When the (100) surface of Pb2Sn2SeTe3 (space group C2/m) (21.8 Å film) is calculated with WC (remark: doubtful: it includes the strain energy of another functional's geometry), the surface energy γ is 0.5 J/m^2. When LaNiCuGa (space group R3m) is calculated with DFT (PBEsol), the DOS near E$_{F}$ (about ±0.2 eV) is 0.713 states/eV per atom, the mean Fermi velocity ⟨v$_{F}$⟩ is 3.885 10⁵ m/s, the Hill shear modulus is 33.91 GPa, the E$_{VRH}$ is 90.16 GPa, the elastic constant C$_{11}$ is 162.8 GPa and the elastic constant C$_{12}$ is 71.45 GPa.